First-principles data

RhPt (No. 129) was studied in r²SCAN, where its frequency of the lowest Γ-point optical mode (negative values denote imaginary frequencies) equals 83.51 cm-1, its ab-plane electron-phonon resistivity at 300 K equals 7.740 micro-ohm cm, its phonon-induced electrical resistivity in the c direction at 300 K equals 10.11 micro-ohm cm, its electron-phonon coupling strength λ equals 0.402 and its average distance an electron travels between collisions at 300 K equals 6.278 nm.